DFT results

Sr$_3$Ga$_2$O$_6$ (I4/mmm); r2SCAN; STH level depth 0.86 eV; E$_{ST}$ (hole) 0.25 eV